Crystal, Symmetry, Theory, Average volume per atom [A^3/atom]
Bi5SbNi6, "R32, rhombohedral", PBE, 20